DFT results

o-HfO<sub>2</sub> (Pca2₁, polar) ((001) film, ε<sub>xx</sub> = ε<sub>yy</sub> = -1%) was studied in r²SCAN+rVV10, where its mean net Bader charge of Hf equals 2.73 e and its mean net Bader charge of O equals -1.36 e.